## CFCCHC(CF2)O(ads) → CF2CCHCCF(ads) + O(ads) on Al/Cu-terminated θ-CuAl2(101)
rev-vdW-DF2 results
remark: this method missed its lab check; the surface itself rearranges
activation barrier relative to the adsorbed reactant: 0.62 eV